DFT results

Crystal  Case  Functional  Remark  Result
gas-phase reaction Al(CH3CH(CH2)CH3)2(N(CH3)2) → Al(CH3CH(CH2)CH3)(CH3CHCH2)(N(CH3)2) + CH3  -  PBE0-D3(BJ)  not checked against measurements  reaction enthalpy at 298 K 320.2 kJ/mol; reaction entropy at 298 K and 1 bar 174 J/(mol K)
the gas-phase reaction SiHMe3 + NH3 → SiMe3(NH2) + H2  -  ωB97M(2)//PBE0-D3(BJ)  -  reaction enthalpy at 298 K -44.3 kJ/mol
gas-phase reaction RuBr3 + NH3 → RuBr2(NH2) + HBr  -  r2SCAN-D4//PBE0-D3(BJ)  not checked against measurements; a ground state's spin is unsure  reaction enthalpy at 298 K 70.3 kJ/mol
gas-phase formation of IrClF5 and AlCl2F from IrF6 and AlCl3 via ligand exchange  -  PW6B95-D3(BJ)//ωB97X-D3(BJ)  not checked against measurements; strong spin-orbit coupling is left out  reaction enthalpy at 298 K -63.6 kJ/mol
gas-phase silylation Al(CH3CH(CH3)O)(CH3)2 + SiH4 → Al(CH3CH(CH3)O)(SiH3)(CH3) + CH4  -  ωB97M-V//ωB97X-D3(BJ)  not checked against measurements  reaction enthalpy at 298 K 4.3 kJ/mol; Gibbs energy of reaction at 100 °C and 1 bar 9.3 kJ/mol; Gibbs energy of reaction at 200 °C and 1 bar 10.4 kJ/mol; Gibbs energy of reaction at 300 °C and 1 bar 11.7 kJ/mol; Gibbs energy of reaction at 400 °C and 1 bar 12.9 kJ/mol
the gas-phase reaction InMe2Cl + H2O → InMeCl(OH) + CH4  -  CCSD(T)//PBE0-D3(BJ)  not checked against measurements  reaction enthalpy at 298 K -49.4 kJ/mol
gas-phase reaction SiPh(OMe)3 + HF → SiF(OMe)3 + C6H6  -  ωB97M-V//PBE0-D3(BJ)  not checked against measurements  reaction enthalpy at 298 K -143.3 kJ/mol; Gibbs energy of reaction at 298 K and 1 bar -145 kJ/mol; Gibbs energy of reaction at 500 K and 1 bar -148 kJ/mol; Gibbs energy of reaction at 700 K and 1 bar -150 kJ/mol
gas-phase silylation MoH2Cp2 + SiH2Cl2 → MoH(SiHCl2)Cp2 + H2  -  PW6B95-D3(BJ)//ωB97X-D3(BJ)  not checked against measurements  reaction enthalpy at 298 K -75.9 kJ/mol
gas-phase reaction MoO2Br2 + SiF(OH)(OSiH3)2 → MoO(OSiF(OSiH3)2)(OH)Br2  second reactant: a molecular model of a silanol beside a fluoride; surface modeled: silica  PBE0-D3(BJ)//ωB97X-D3(BJ)  not checked against measurements  reaction enthalpy at 298 K -24.8 kJ/mol
gas-phase silylation Rh(hfac)(CO)2 + Si2H6 → Rh(SiH3)(CO)2 + SiH3OC(CF3)(CHC(CF3)(O))  hfac: hexafluoroacetylacetonate  ωB97M-V//ωB97X-D3(BJ)  not checked against measurements  reaction enthalpy at 298 K 53.4 kJ/mol; Gibbs energy of reaction at 100 °C and 1 bar 36.2 kJ/mol; Gibbs energy of reaction at 200 °C and 1 bar 32.0 kJ/mol; Gibbs energy of reaction at 300 °C and 1 bar 27.9 kJ/mol; Gibbs energy of reaction at 400 °C and 1 bar 23.9 kJ/mol
the gas-phase reaction Ru(C6H6) + C6H5OH → RuH(OC6H5)(C6H6)  second reactant: a molecular model of a phenolic hydroxyl; surface modeled: an oxidised carbon mask, or a resist  PW6B95-D3(BJ)//ωB97X-D3(BJ) (ωB97X-V for some structures)  not checked against measurements  reaction enthalpy at 298 K -163.2 kJ/mol
the gas-phase protolysis Zn(CH3)2 + HI → Zn(CH3)I + CH4  -  CCSD(T)//ωB97X-D3(BJ)  -  reaction enthalpy at 298 K -171.9 kJ/mol
gas-phase reaction GeMe3(OEt) → GeMe3(OH) + C2H4  -  PBE0-D3(BJ)  not checked against measurements  reaction enthalpy at 298 K 69.5 kJ/mol; reaction entropy at 298 K and 1 bar 161 J/(mol K)
gas-phase reaction In(OEt)3 + NH3 → In(NH2)(OEt)2 + EtOH  -  CCSD(T)//PBE0-D3(BJ)  not checked against measurements  reaction enthalpy at 298 K 17.0 kJ/mol
gas-phase reaction AlH(CH3)2 → AlH(CH2) + CH4  -  r2SCAN-D4//PBE0-D3(BJ)  not checked against measurements  reaction enthalpy at 298 K 261.6 kJ/mol
gas-phase reaction Ti(nBu)(NMe2)3 → TiH(NMe2)3 + C4H8  C4H8: 1-butene  r2SCAN-D4//PBE0-D3(BJ)  not checked against measurements  reaction enthalpy at 298 K 116.9 kJ/mol